DFT results

[rev-vdW-DF2] bare WC(0001), ending in W, ordered monolayer of the thiol C10H5F17S (R-SH → RS* + ½ H2, R = 1H,1H,2H,2H-perfluorodecyl), 2.28 molecules per nm², 1 per cell (remark: not checked against measurements): grafting energy per molecule from the vapour onto the ungrafted surface (favourable when negative) = -3.27 eV, grafting energy per unit area from the vapour onto the ungrafted surface (negative = favourable) = -7.5 eV/nm², bare-substrate work function = 5.10 eV
[BEEF-vdW on rev-vdW-DF2 geometries] bare Re(0001), ordered monolayer of the thiol C12H26S (R-SH → RS* + ½ H2, R = dodecyl), 4.36 molecules per nm², 2 per cell (remark: not checked against measurements): grafting energy per molecule from the vapour onto the ungrafted surface (favourable when negative) = -2.42 eV, bare-substrate work function = 5.24 eV
[BEEF-vdW on rev-vdW-DF2 geometries] clean β-Ga2O3(010) slab, ordered monolayer of the alcohol C8H18O (R-OH → RO* + H*, R = octyl, H* on a surface anion), 4.37 × 10¹⁴ molecules/cm², 3 per cell (remark: not checked against measurements; the uncoated surface has a lower, rebuilt form): grafting energy per molecule from the vapour onto the ungrafted surface (favourable when negative) = -1.94 eV
[BEEF-vdW on rev-vdW-DF2 geometries] bare Ta(110), ordered monolayer of the carboxylic acid C7HF5O2 (R-COOH → RCOO* + ½ H2, R = pentafluorophenyl), 4.35 molecules per nm², 2 per cell (remark: not checked against measurements; a carboxylate has bent over, and binds through its carbon too): grafting energy per molecule from the vapour onto the ungrafted surface (favourable when negative) = -3.01 eV
[r2SCAN+rVV10 on rev-vdW-DF2 geometries] Al2O3(0001) (α phase, clean surface), ordered monolayer of the carboxylic acid C7H5F9O2 (R-COOH → RCOO* + H*, R = 1H,1H,2H,2H-perfluorohexyl, H* on a surface anion), 2.04 × 10¹⁴ molecules/cm², 2 per cell (remark: not checked against measurements; includes a rearrangement of the surface; a surface atom has sunk, which raises the work function, and another form may be as low): grafting energy per molecule from the vapour onto the ungrafted surface (favourable when negative) = -3.09 eV
[rev-vdW-DF2] clean RuAl(110) surface, ordered monolayer of the carboxylic acid C12H22O2 (R-COOH → RCOO* + ½ H2, R = undec-10-enyl), 3.19 × 10¹⁴ molecules/cm², 2 per cell (remark: not checked against measurements; r2SCAN+rVV10's magnetism here may be an artefact): grafting energy per molecule from the vapour onto the ungrafted surface (favourable when negative) = -2.05 eV, grafting energy per unit area from the vapour onto the ungrafted surface (negative = favourable) = -6.6 eV/nm², bare-substrate work function = 4.95 eV
[rev-vdW-DF2] clean AlN(10-10) surface, ordered monolayer of the phosphonic acid C12H24F3O3P (R-PO(OH)2 → RPO3H* + H*, R = 12,12,12-trifluorododecyl, H* on a surface anion), 4.32 × 10¹⁴ molecules/cm², 2 per cell (remark: not checked against measurements; protons moved, so the layer isn't quite the equation's product; the molecules pull a cation off the surface, and may etch it): grafting energy per molecule from the vapour onto the ungrafted surface (favourable when negative) = -6.51 eV, grafting energy per unit area from the vapour onto the ungrafted surface (negative = favourable) = -28.1 eV/nm²
[BEEF-vdW on rev-vdW-DF2 geometries] bare Ir(111) surface, ordered monolayer of the thiol C6HF5S (R-SH → RS* + ½ H2, R = pentafluorophenyl), 3.93 × 10¹⁴ molecules/cm², 2 per cell (remark: not checked against measurements; a thicker slab probably binds a little more strongly): grafting energy per molecule from the vapour onto the ungrafted surface (favourable when negative) = -1.29 eV
[rev-vdW-DF2] bare Mo(110) surface, ordered monolayer of the thiol C6H6S (R-SH → RS* + ½ H2, R = phenyl), 4.09 × 10¹⁴ molecules/cm², 2 per cell (remark: not checked against measurements; a ring has leant over, and binds through its carbons): grafting energy per molecule from the vapour onto the ungrafted surface (favourable when negative) = -2.82 eV, grafting energy per unit area from the vapour onto the ungrafted surface (negative = favourable) = -11.5 eV/nm²
[rev-vdW-DF2] bare W(110) surface, ordered monolayer of the carboxylic acid C9H18O2 (R-COOH → RCOO* + ½ H2, R = octyl), 4.72 × 10¹⁴ molecules/cm², 1 per cell (remark: not checked against measurements; a carboxylate has bent over, and binds through its carbon too): grafting energy per molecule from the vapour onto the ungrafted surface (favourable when negative) = -2.81 eV, grafting energy per unit area from the vapour onto the ungrafted surface (negative = favourable) = -13.3 eV/nm²
[optB88-vdW on rev-vdW-DF2 geometries] bare Ni(111), ordered monolayer of the alkyne C14H26 (R-C≡CH → RCC* + ½ H2, R = dodecyl), 5.5 molecules per nm², 2 per cell (remark: not checked against measurements): grafting energy per molecule from the vapour onto the ungrafted surface (favourable when negative) = -3.03 eV
[r2SCAN+rVV10 on rev-vdW-DF2 geometries] bare Rh(111) surface, ordered monolayer of the thiol C12H23F3S (R-SH → RS* + ½ H2, R = 12,12,12-trifluorododecyl), 4.02 × 10¹⁴ molecules/cm², 1 per cell (remark: not checked against measurements): grafting energy per molecule from the vapour onto the ungrafted surface (favourable when negative) = -3.28 eV, bare-substrate work function = 5.24 eV
[BEEF-vdW on rev-vdW-DF2 geometries] bare Co(0001) surface, ordered monolayer of the phosphonic acid C7H9O3P (R-PO(OH)2 → RPO3H* + ½ H2, R = benzyl), 3.81 × 10¹⁴ molecules/cm², 2 per cell (remark: not checked against measurements): grafting energy per molecule from the vapour onto the ungrafted surface (favourable when negative) = -1.47 eV, bare-substrate work function = 5.14 eV
[r2SCAN+rVV10 on rev-vdW-DF2 geometries] bare Ag(111) surface, ordered monolayer of the phosphonic acid C6H6F9O3P (R-PO(OH)2 → RPO3H* + ½ H2, R = 1H,1H,2H,2H-perfluorohexyl), 3.47 × 10¹⁴ molecules/cm², 1 per cell (remark: not checked against measurements): grafting energy per molecule from the vapour onto the ungrafted surface (favourable when negative) = -1.85 eV, bare-substrate work function = 4.57 eV
[rev-vdW-DF2] Si(111), with one OH on each top Si atom, ordered monolayer of the silanetriol C18H40O3Si (O-H* + R-Si(OH)3 → O-Si(OH)2R* + H2O, R = octadecyl), 3.91 molecules per nm², 2 per cell (remark: not checked against measurements; the silanes aren't cross-linked): grafting energy per molecule from the vapour onto the ungrafted surface (favourable when negative) = -2.24 eV, grafting energy per unit area from the vapour onto the ungrafted surface (negative = favourable) = -8.7 eV/nm²
[optB88-vdW on rev-vdW-DF2 geometries] bare GaN(10-10), ordered monolayer of the carboxylic acid C7H6O2 (R-COOH → RCOO* + H*, R = phenyl, H* on a surface anion), 4.06 molecules per nm², 2 per cell (remark: not checked against measurements): grafting energy per molecule from the vapour onto the ungrafted surface (favourable when negative) = -3.68 eV
[rev-vdW-DF2] bare Pd(111) surface, ordered monolayer of the thiol C6H6S (R-SH → RS* + ½ H2, R = phenyl), 5.09 × 10¹⁴ molecules/cm², 2 per cell (remark: not checked against measurements; r2SCAN+rVV10's magnetism here may be an artefact): grafting energy per molecule from the vapour onto the ungrafted surface (favourable when negative) = -1.63 eV, grafting energy per unit area from the vapour onto the ungrafted surface (negative = favourable) = -8.3 eV/nm², bare-substrate work function = 5.59 eV
[BEEF-vdW on rev-vdW-DF2 geometries] adsorbate-free anatase TiO2(101), ordered monolayer of the carboxylic acid C7HF5O2 (R-COOH → RCOO* + H*, R = pentafluorophenyl, H* on a surface anion), 2.07 × 10¹⁴ molecules/cm², 2 per cell (remark: not checked against measurements): grafting energy per molecule from the vapour onto the ungrafted surface (favourable when negative) = -1.21 eV
[rev-vdW-DF2] β-Si3N4(0001) with 6.0 OH and 6.0 NH per nm², ordered monolayer of the silanetriol C11H24O3Si (O-H* + R-Si(OH)3 → O-Si(OH)2R* + H2O, R = undec-10-enyl), 2 molecules per nm², 1 per cell (remark: not checked against measurements; the silanes aren't cross-linked; the uncoated surface has a lower, rebuilt form): grafting energy per molecule from the vapour onto the ungrafted surface (favourable when negative) = -1.41 eV, grafting energy per unit area from the vapour onto the ungrafted surface (negative = favourable) = -2.8 eV/nm²
[optB88-vdW on rev-vdW-DF2 geometries] bare Ru(0001) surface, ordered monolayer of the carboxylic acid C19H38O2 (R-COOH → RCOO* + ½ H2, R = octadecyl), 4.54 × 10¹⁴ molecules/cm², 2 per cell (remark: not checked against measurements): grafting energy per molecule from the vapour onto the ungrafted surface (favourable when negative) = -3.49 eV
[rev-vdW-DF2] clean TiC(100) surface, ordered monolayer of the thiol C18H38S (R-SH → RS* + ½ H2, R = octadecyl), 5.36 × 10¹⁴ molecules/cm², 1 per cell (remark: not checked against measurements): grafting energy per molecule from the vapour onto the ungrafted surface (favourable when negative) = -2.09 eV, grafting energy per unit area from the vapour onto the ungrafted surface (negative = favourable) = -11.2 eV/nm², bare-substrate work function = 4.68 eV
[r2SCAN+rVV10 on rev-vdW-DF2 geometries] clean TiN(100) surface, ordered monolayer of the sulfonic acid C8H18O3S (R-SO3H → RSO3* + ½ H2, R = octyl), 4.48 × 10¹⁴ molecules/cm², 2 per cell (remark: not checked against measurements): grafting energy per molecule from the vapour onto the ungrafted surface (favourable when negative) = -3.55 eV, bare-substrate work function = 2.78 eV
[rev-vdW-DF2] bare rutile SnO2(110), ordered monolayer of the amine C10H6F17N (R-NH2 → RNH2*, R = 1H,1H,2H,2H-perfluorodecyl), 2.33 molecules per nm², 1 per cell (remark: not checked against measurements; sensitive to the slab's thickness): grafting energy per molecule from the vapour onto the ungrafted surface (favourable when negative) = -2.59 eV, grafting energy per unit area from the vapour onto the ungrafted surface (negative = favourable) = -6.0 eV/nm²
[optB88-vdW on rev-vdW-DF2 geometries] bare Au(111) surface, ordered monolayer of the sulfonic acid C12H26O3S (R-SO3H → RSO3* + ½ H2, R = dodecyl), 3.92 × 10¹⁴ molecules/cm², 2 per cell (remark: not checked against measurements; without the herringbone reconstruction): grafting energy per molecule from the vapour onto the ungrafted surface (favourable when negative) = -1.49 eV